a-TiO2 (4.1 OH/nm²), reaction O-H* + Mo(C6H6)2 → O-Mo(C6H6)(C6H6·H)*, 1.46 nm² cell, gas at 10 Pa; transition-state theory on rev-vdW-DF2//r2SCAN+rVV10 (remark: this method missed its lab check on sticking probabilities; a lower path may exist; an electron probably moves on adsorption; one patch of a glass that a learned potential made; the adsorbed molecule is an ion; the path was followed in a higher electronic state; with estimated vibrations); log10 of the rate constant from the adsorbed state in s⁻¹ at 250 °C -2.1
a-Al2O3 (7.2 OH/nm²), reaction MoCl5 → MoCl4* + Cl* at a full inhibitor layer of pinacolborane (bound by HBpin + H* → BC6H12O2* + H2; 2.7 per nm²), less one molecule per cell,, 1.11 nm² cell, gas at 10 Pa; transition-state theory on optB88-vdW//r2SCAN+rVV10 (remark: not checked against measurements; from a constrained structure, not a true saddle; one patch of a glass that a learned potential made; the slab has a lower form; with estimated vibrations); log10 of the rate constant from the adsorbed state in s⁻¹ at 400 °C 6.8
HfO2 (amorphous, 6.7 surface F per nm²), reaction [C4H9S]* + Ru(tmm)(CO)3 → [C4H9S]Ru(tmm)(CO)2* + CO (Ru(tmm)(CO)3 = tricarbonyl(trimethylenemethane)ruthenium) at a full inhibitor layer of butanethiol (bound by BuSH + F* → C4H9S* + HF; 4.2 per nm²), less one molecule per cell,, 1.19 nm² cell, gas at 10 Pa; transition-state theory on rev-vdW-DF2//r2SCAN+rVV10 (remark: not checked against measurements; an unconfirmed saddle; one patch of a glass that a learned potential made; the slab has a lower form; with estimated vibrations); log10 of the rate constant from the adsorbed state in s⁻¹ at 250 °C -6.0
β-Si3N4(0001) terminated with 6.0 Cl/nm² and 6.0 NH/nm², reaction N-H* + RuO4 → N-RuO3(OH)*, 1.50 nm² cell, gas at 10 Pa; transition-state theory on rev-vdW-DF2//r2SCAN+rVV10 (remark: this method missed its lab check on sticking probabilities; with estimated vibrations); log10 of the rate constant from the adsorbed state in s⁻¹ at 250 °C -17.3
clean (110) facet of W, reaction Zr(NMe2)4 → Zr(NMe2)3* + NMe2* (Zr(NMe2)4 = tetrakis(dimethylamido)zirconium) at a full inhibitor layer of butanethiol (bound by BuSH → C4H9S* + ½ H2; 6.1 per nm²), less one molecule per cell,, 1.48 nm² cell, gas at 10 Pa; transition-state theory on optB88-vdW//r2SCAN+rVV10 (remark: not checked against measurements; a surface atom is drawn up, over an unknown barrier; from a constrained structure, not a true saddle; the reference layer relaxed to a lower form; with estimated vibrations); log10 of the rate constant from the adsorbed state in s⁻¹ at 250 °C -43.3
pristine TiN(100), reaction MoO2Cl2 → MoO2Cl* + Cl* at a full inhibitor layer of methanesulfonic acid (bound by MeSO3H → CH3SO3* + ½ H2; 5.6 per nm²), 1.78 nm² cell, gas at 10 Pa; transition-state theory on rev-vdW-DF2//r2SCAN+rVV10 (remark: not checked against measurements; from a constrained structure, not a true saddle; its electronic state is in doubt; with estimated vibrations); log10 of the rate constant from the adsorbed state in s⁻¹ at 400 °C -27.1
4H-SiC(0001) with 1 ML of H (one atop each surface Si), reaction Si-H* + Ru(tmm)(CO)3 → Si-Ru(CO)3(tmm·H)* (Ru(tmm)(CO)3 = tricarbonyl(trimethylenemethane)ruthenium), 0.98 nm² cell, gas at 10 Pa; transition-state theory on HSE06-D3(BJ)//r2SCAN+rVV10 (remark: r2SCAN+rVV10 missed its lab check on sticking probabilities; on the hexagonally stacked one of this polytype's two terraces; with estimated vibrations); log10 of the rate constant from the adsorbed state in s⁻¹ at 250 °C -6.0
clean (110) facet of Mo, reaction [C5H14NSi]* + Mo(MeCp)(CO)2(NO) → MeCp* + [C5H14NSi]Mo(CO)2(NO)* (Mo(MeCp)(CO)2(NO) = dicarbonyl(methylcyclopentadienyl)(nitrosyl)molybdenum) at a full inhibitor layer of (dimethylamino)trimethylsilane (bound by SiMe3(NMe2) → SiC5H14N* + ½ H2; 2.0 per nm²), 1.54 nm² cell, gas at 10 Pa; transition-state theory on rev-vdW-DF2//r2SCAN+rVV10 (remark: not checked against measurements; from a constrained structure, not a true saddle; with estimated vibrations); log10 of the rate constant from the adsorbed state in s⁻¹ at 250 °C -10.9
clean (0001) facet of Ru, reaction HfCp(NMe2)3 → C11H22HfN3* + H* (by C-H scission; HfCp(NMe2)3 = (cyclopentadienyl)tris(dimethylamido)hafnium) at a full inhibitor layer of butyltrihydroxysilane (bound by Si(nBu)(OH)3 → SiC4H11O3* + ½ H2; 5.1 per nm²), 1.57 nm² cell, gas at 10 Pa; transition-state theory on rev-vdW-DF2//r2SCAN+rVV10 (remark: not checked against measurements; from a constrained structure, not a true saddle; with estimated vibrations); log10 of the rate constant from the adsorbed state in s⁻¹ at 250 °C -57.3
clean distorted cubic-phase TaN(100), reaction Mo(cht)(CO)3 → Mo(cht)(CO)2* + CO* (Mo(cht)(CO)3 = tricarbonyl(cycloheptatriene)molybdenum), 1.54 nm² cell, gas at 10 Pa; transition-state theory on optB88-vdW//r2SCAN+rVV10 (remark: r2SCAN+rVV10 missed its lab check on sticking probabilities; a structure isn't fully relaxed; its electronic state is in doubt; the adsorbed molecule has a nearly broken bond; the ideal slab's distortion is peculiar to this cell; with estimated vibrations); log10 of the rate constant from the adsorbed state in s⁻¹ at 250 °C -2.1
(0001)-oriented hexagonal La2O3 with a hydroxyl-terminated surface carrying 10.0 OH sites per nm², reaction HfCl4 → HfCl3* + Cl* at a full inhibitor layer of butanethiol (bound by BuSH + OH* → C4H9S* + H2O; 5.8 per nm²), 1.20 nm² cell, gas at 10 Pa; transition-state theory on HSE06-D3(BJ)//r2SCAN+rVV10 (remark: not checked against measurements; an unconfirmed saddle; the inhibitors move aside, over an unknown barrier; the slab has a lower form; the surface has many forms, and lower ones may exist; with estimated vibrations); log10 of the rate constant from the adsorbed state in s⁻¹ at 250 °C -7.6
bare Cu(111), reaction Ta(NtBu)(NMe2)3 → C10H26N4Ta* + H* (by C-H scission; Ta(NtBu)(NMe2)3 = (tert-butylimido)tris(dimethylamido)tantalum) at a full inhibitor layer of aniline (bound by aniline → C6H6N* + ½ H2; 5.4 per nm²), 1.48 nm² cell, gas at 10 Pa; transition-state theory on optB88-vdW//r2SCAN+rVV10 (remark: not checked against measurements; a surface atom is drawn up, over an unknown barrier; from a constrained structure, not a true saddle; with estimated vibrations); log10 of the rate constant from the adsorbed state in s⁻¹ at 250 °C -17.0
wz-CoO(0001) with 5.7 bridging OH nm⁻², as a model of the native oxide on cobalt, reaction O-H* + Hf(NO3)4 → O-Hf(NO3)3* + HNO3, 1.40 nm² cell, gas at 10 Pa; transition-state theory on optB88-vdW//r2SCAN+rVV10 (remark: r2SCAN+rVV10 missed its lab check on sticking probabilities; a lower path may exist; includes a rearrangement of the surface; the adsorbed molecule has a nearly broken bond; this method nearly closes the oxide's gap; with estimated vibrations); log10 of the rate constant from the adsorbed state in s⁻¹ at 250 °C -0.5
a-WO3 with 4.1 OH/nm² (W native oxide model), reaction O-H* + Mo(PhEt)2 → O-Mo(PhEt)(PhEt·H)* (Mo(PhEt)2 = bis(ethylbenzene)molybdenum), 1.46 nm² cell, gas at 10 Pa; transition-state theory on HSE06-D3(BJ)//r2SCAN+rVV10 (remark: r2SCAN+rVV10 missed its lab check on sticking probabilities; a lower path may exist; a spin crossing wasn't calculated; an electron probably moves on adsorption; its electronic state is in doubt; one patch of a glass that a learned potential made; the adsorbed molecule is an ion; the path was followed in a higher electronic state; with estimated vibrations); log10 of the rate constant from the adsorbed state in s⁻¹ at 250 °C 3.1
clean (111) facet of Pt, reaction Ru(tmm)(CO)3 → Ru(tmm)(CO)2* + CO* (Ru(tmm)(CO)3 = tricarbonyl(trimethylenemethane)ruthenium) at a full inhibitor layer of pyridine (bound by pyridine → C5H4N* + ½ H2; 4.2 per nm²), 1.67 nm² cell, gas at 10 Pa; transition-state theory on optB88-vdW//r2SCAN+rVV10 (remark: not checked against measurements; an unconfirmed saddle; with estimated vibrations); log10 of the rate constant from the adsorbed state in s⁻¹ at 250 °C -5.4
amorphous SiO2 with 4.1 OH per nm², reaction O-[C3H9Si]* + Ir(MeCp)(chd) → O-Ir(chd)* + [C3H9Si]MeCp (Ir(MeCp)(chd) = (1,3-cyclohexadiene)(methylcyclopentadienyl)iridium) at a full inhibitor layer of (dimethylamino)trimethylsilane (bound by SiMe3(NMe2) + H* → SiC3H9* + C2H7N; 2.8 per nm²), 1.45 nm² cell, gas at 10 Pa; transition-state theory on optB88-vdW//r2SCAN+rVV10 (remark: not checked against measurements; from a constrained structure, not a true saddle; one patch of a glass that a learned potential made; the slab has a lower form; with estimated vibrations); log10 of the rate constant from the adsorbed state in s⁻¹ at 250 °C -29.6
Si0.5Ge0.5(100) with OH on each dimer's Si and H on its Ge, on alternate sides of the row, reaction Ge-H* + Ru(tmm)(CO)3 → Ge-Ru(CO)3(tmm·H)* (Ru(tmm)(CO)3 = tricarbonyl(trimethylenemethane)ruthenium) at a full inhibitor layer of (dimethylamino)trimethylsilane (bound by SiMe3(NMe2) + H* → SiC3H9* + C2H7N; 3.3 per nm²), less one molecule per cell,, 1.22 nm² cell, gas at 10 Pa; transition-state theory on rev-vdW-DF2//r2SCAN+rVV10 (remark: not checked against measurements; from a constrained structure, not a true saddle; one random arrangement of the alloy; with estimated vibrations); log10 of the rate constant from the adsorbed state in s⁻¹ at 250 °C -0.9
Si(100)-(2×1) surface with one OH and one H per dimer and all OH groups aligned on one side of the row, reaction Si-H* + Ru(tmm)(CO)3 → Si-Ru(CO)3(tmm·H)* (Ru(tmm)(CO)3 = tricarbonyl(trimethylenemethane)ruthenium), 1.18 nm² cell, gas at 10 Pa; transition-state theory on rev-vdW-DF2//r2SCAN+rVV10 (remark: this method missed its lab check on sticking probabilities; from a constrained structure, not a true saddle; with estimated vibrations); log10 of the rate constant from the adsorbed state in s⁻¹ at 250 °C -2.4
OH-terminated a-MoO3 (4.1 OH/nm²) as a model for molybdenum native oxide, reaction Ru(tmm)(CO)3 → Ru(tmm)(CO)2* + CO (Ru(tmm)(CO)3 = tricarbonyl(trimethylenemethane)ruthenium) at a full inhibitor layer of pyridine (bound by pyridine → C5H4N* + H*; 2.0 per nm²), less one molecule per cell,, 1.46 nm² cell, gas at 10 Pa; transition-state theory on rev-vdW-DF2//r2SCAN+rVV10 (remark: not checked against measurements; from a constrained structure, not a true saddle; one patch of a glass that a learned potential made; with estimated vibrations); log10 of the rate constant from the adsorbed state in s⁻¹ at 250 °C -3.0
model native oxide of Cu: Cu2O(100), bridging OH coverage 5.6 per nm², reaction O-[C6H11]* + Ru(EtCp)2 → O-Ru(EtCp)* + [C6H11]EtCp (Ru(EtCp)2 = bis(ethylcyclopentadienyl)ruthenium) at a full inhibitor layer of 3-hexyne (bound by hexyne + H* → C6H11*; 2.8 per nm²), 1.43 nm² cell, gas at 10 Pa; transition-state theory on HSE06-D3(BJ)//r2SCAN+rVV10 (remark: not checked against measurements; from a constrained structure, not a true saddle; with estimated vibrations); log10 of the rate constant from the adsorbed state in s⁻¹ at 250 °C -40.7
bare NiSi(010) slab cut from the Pnma cell with b as its shortest edge, reaction [C4H9S]* + Ru(tmm)(CO)3 → [C4H9S]Ru(tmm)(CO)2* + CO (Ru(tmm)(CO)3 = tricarbonyl(trimethylenemethane)ruthenium) at a full inhibitor layer of butanethiol (bound by BuSH → C4H9S* + H*; 4.4 per nm²), less one molecule per cell,, 1.13 nm² cell, gas at 10 Pa; transition-state theory on rev-vdW-DF2//r2SCAN+rVV10 (remark: not checked against measurements; a spectator ligand has slipped on or left its metal; from a constrained structure, not a true saddle; the products lie above the transition state; the reference layer relaxed to a lower form; the slab has a lower form; with estimated vibrations); log10 of the rate constant from the adsorbed state in s⁻¹ at 250 °C -12.6
clean C54-TiSi2(001), reaction Hf(NMe2)4 → C8H23HfN4* + H* (by C-H scission; Hf(NMe2)4 = tetrakis(dimethylamido)hafnium) at a full inhibitor layer of acetylacetone (enol) (bound by Hacac → C5H7O2* + H*; 2.6 per nm²), 1.57 nm² cell, gas at 10 Pa; transition-state theory on r2SCAN+rVV10 (remark: not checked against measurements; the slab has a lower form; with estimated vibrations); log10 of the rate constant from the adsorbed state in s⁻¹ at 250 °C -8.2; log10 of the reaction probability per impingement at T = 250 °C -21.5